DFT results

When Ta4AlP (P4/mcc) is calculated with r²SCAN, the Ta-5d N(EF) per eV per Ta atom is 0.59, the Al-3p N(EF) per eV per Al atom is 0.071 and the P-3p N(EF) per eV per P atom is 0.047.